DFT-r2SCAN predicts that Ca5MgSe6 in P-62m has a formation enthalpy of -2.03 eV per atom. DFT-PBEsol gives orthorhombic Ba$_2$Mg$_2$PbGe in #74 a formation enthalpy of -0.54 eV per atom. SevenNet-0 (machine-learned potential) predicts that monoclinic VCo$_4$Ni in #12 has a formation enthalpy of -0.11 eV per atom. optB86b-vdW gives trigonal K$_3$NaO$_2$ in #164 (remark: doubtful: it includes the strain energy of another functional's geometry) a formation enthalpy of -1.13 eV per atom. rVV10 gives orthorhombic La$_4$H$_3$FCl$_8$ in #44 a formation enthalpy of -2.31 eV per atom. rMS-RPBEl gives cubic CaLaCuGa in #216 (remark: doubtful: it includes the strain energy of another functional's geometry) a formation enthalpy of -0.30 eV per atom. DFT-r2SCAN predicts that rhombohedral LaYGa$_2$O$_6$ in #155 has a formation enthalpy of -2.94 eV per atom. DFT-r2SCAN predicts that Be2Zr in P6/mmm has a formation enthalpy of -0.19 eV per atom. MACE-MPA-0+D3(BJ) (machine-learned potential) predicts that monoclinic YAl$_3$O$_6$ in #15 has a formation enthalpy of -3.38 eV per atom. DFT-PBEsol predicts that trigonal Ti$_3$Pt$_2$NiSi$_3$ in #156 has a formation enthalpy of -0.91 eV per atom. MACE-MPA-0 (machine-learned potential) predicts that tetragonal Co$_5$Ga$_4$Al in #123 has a formation enthalpy of -0.36 eV per atom. DFT-PBEsol predicts that orthorhombic W$_2$AlGe$_3$ in #38 has a formation enthalpy of -0.08 eV per atom. r2SCAN+rVV10 gives Ba5Cr5O14 in P-3m1 (remark: not the ground state) a formation enthalpy of -2.76 eV per atom. r2SCAN+rVV10 gives rhombohedral NaLiMgCoF$_6$ in #146 (remark: doubtful: it includes the strain energy of another functional's geometry) a formation enthalpy of -3.10 eV per atom. DFT-HSE06 predicts that monoclinic digallium triselenide has a formation enthalpy of -0.70 eV per atom. When Ga2Se3 (phase not stated) is measured, the formation enthalpy is -406 kJ/mol. DFT-r2SCAN predicts that trigonal Cd$_2$SnS$_2$Se in #156 has a formation enthalpy of -0.61 eV per atom.